Calculated properties

At the r2SCAN + T-matrix and Boltzmann transport level, beryllium replacing indium (Be_In) in bixbyite In2O3 (C2-symmetric In site, charge +3, Be relaxed off the site, no free-carrier scattering, 1e20 defects/cm³) (remark: this method missed its lab check on dopants that give free carriers; the defect's scattering is probably a little low) shows a κ_L reduction at 300 K of 25 % and a Δ(1/κ) at 300 K of 24 m K/kW.